Computed values

[r²SCAN] RbLi2YF6 in C2/m: density = 4.00 g/cm³, cohesive energy = 4.95 eV/atom
[r²SCAN] Li2TiF6 in P42/mnm: density = 3.08 g/cm³, cohesive energy = 4.96 eV/atom
[r²SCAN] cubic perovskite OsBaO3: density = 9.54 g/cm³, energy above competing phases = 88 meV/atom, cohesive energy = 5.64 eV/atom, states at Fermi level = 0.31 per eV per atom
[r²SCAN] MnVTi in Imma, no. 74: density = 5.92 g/cm³, cohesive energy = 4.33 eV/atom, states at Fermi level = 0.413 per eV per atom